Computed values

Tb3WO6(BO3) (P63), Tb vacancy | HSE06 hybrid DFT (remark: further charges may be stable; 4f levels left out) | (+1/+2) double donor level above the valence band 1.10 eV | (+1/+2) double donor level below the conduction band 3.76 eV | (−1/+1) transition level above the valence band 1.68 eV | (−1/+1) transition level below the conduction band 3.18 eV | (−2/−1) double acceptor level above the valence band 1.88 eV | (−2/−1) double acceptor level below the conduction band 2.98 eV
Sn6SiO8 (P63mc), (11-20) surface, ending in 2 Sn over O, from the bulk band edges | HSE06 hybrid DFT | EA 3.2 eV
orthorhombic Si2(CN2)N2 (No. 41), interstitial Ta | r²SCAN with HSE06 band edges (remark: further charges may be stable) | number of unpaired spins in charge state -3 0.00
TiRuGe (Ima2), (110) surface, ending in RuGe over Ge | r2SCAN meta-GGA | work function 4.4 eV